Calculated properties

DFT (r2SCAN) gives B-site N at a perfect (undissociated) screw dislocation in BN (No. 216) (Burgers vector 1/2⟨110⟩, line along ⟨110⟩, lowest-energy core found, one defect per 10.2 Å of dislocation line) a distance from N to its nearest atom (in the bulk, charge 0) of 1.44 Å, a Löwdin charge of N (in the bulk, charge 0) of 0.05 e and a relaxation volume (in the bulk, charge 0) of 2.0 Å³. DFT (PBEsol) gives N interstitial at the 1/2⟨111⟩ screw dislocation in Ta (No. 229) (b = 1/2⟨111⟩, line direction ⟨111⟩, defect spacing of 8.5 Å along the line) a distance from N to its nearest atom (in the bulk) of 2.01 Å and a Löwdin charge of N (in the bulk) of -0.58 e. DFT (r2SCAN) predicts that N_Se at the Zn core of the 30° Shockley partial dislocation in SeZn (No. 216) (Burgers vector 1/6⟨112⟩, line along ⟨110⟩, glide plane (111), core structure: glide set, unreconstructed, one defect per 16.0 Å of line) has a distance from N to its nearest atom (at the core, charge -1) of 1.90 Å, a Löwdin charge of N (at the core, charge -1) of -1.63 e, a distance of its best site from the core's centre (charge -1) of 2.5 Å and an excess Voronoi volume of its best site in the clean core (charge -1) of -1.7 %.